Simulation summary

Task: estimate the r2SCAN+rVV10 result for monoclinic ordered Y3RhTe1.5S0.5 in C2/m, no. 12.
Answer: stiffness matrix element C11 116 GPa, stiffness matrix element C12 44.6 GPa, stiffness matrix element C13 51.3 GPa, stiffness matrix element C22 117 GPa, stiffness matrix element C23 51.6 GPa and stiffness matrix element C33 120 GPa

Task: estimate the r2SCAN result for rhombohedral tetraaluminium tricarbide.
Answer: electron band mass 0.38 m_0

Task: estimate the r2SCAN shifted to the HSE06 gap result for Y3ZrO6 in R-3.
Answer: n_o(589 nm) 2.26 and real part of the refractive index for E ∥ c at 589 nm 0.72

Q: What does r2SCAN give for MnFeGe in P-62m?
A: The distance between the nearest iron and germanium atoms is 2.38 Å and the distance between the nearest manganese and germanium atoms is 2.55 Å.

Q: What does r2SCAN give for SnTaV3O12 in R3c?
A: The energy above hull (E_hull) is 0.0 meV/atom, the cohesion energy is 6.01 eV atom⁻¹, the theoretical density is 3.72 g/cm3 and the formation energy per atom including spin-orbit coupling is -2.514 eV atom⁻¹.

Task: estimate the r2SCAN result for TlC4O2F2 in P-1.
Answer: 6s-projected electron count per Tl site in the occupied bands 1.9, occupied Tl 6s band centre relative to the VBM -2.52 eV, 6p-projected electron count per Tl site in the occupied bands 0.5, occupied Tl 6p band centre relative to the VBM -3.65 eV, 2p-projected electron count per C site in the occupied bands 2.2 and occupied C 2p band centre relative to the VBM -5.60 eV

Task: estimate the r2SCAN+U result for orthorhombic CrCuMnO4 in Imma, no. 74.
Answer: B_0 177 GPa

Q: What does r2SCAN give for orthorhombic B3FO7Sn3 in Pna2_1, no. 33?
A: The theoretical direct band gap is 3.47 eV and the theoretical SOC-corrected band gap is 3.43 eV.

Q: What does r2SCAN+U shifted to the HSE06 gap give for monoclinic BaMn3O24Sr7Ti5 in Cm, no. 8?
A: The theoretical onset energy in excess of the band gap E_g is 0.44 eV, the direct optical absorption onset E_onset at 10 μm⁻¹ is 2.89 eV, the coefficient of direct absorption for 589 nm light is 0.0073 per μm and the ideal PCE at 0.5 μm absorber thickness (direct transitions only) is 11.4 %.

Q: What does r2SCAN give for trigonal Al6Cu3Fe in P3m1, no. 156?
A: The mean atoms-in-molecules (AIM) charge on Fe is -3.16 e, the mean atoms-in-molecules (AIM) charge on Cu is -1.98 e and the mean atoms-in-molecules (AIM) charge on Al is 1.52 e.

Q: What does r2SCAN give for Nb2NiIr5 in Amm2?
A: The intensity reflection coefficient at 450 nm is 61 %, the intensity reflection coefficient at 550 nm is 57 %, the intensity reflection coefficient at 633 nm is 56 % and the intensity reflection coefficient at 650 nm is 56 %.

Task: estimate the HSE06 result for monoclinic As2Mo2O12Sr in P2_1/c, no. 14.
Answer: theoretical E_g 4.34 eV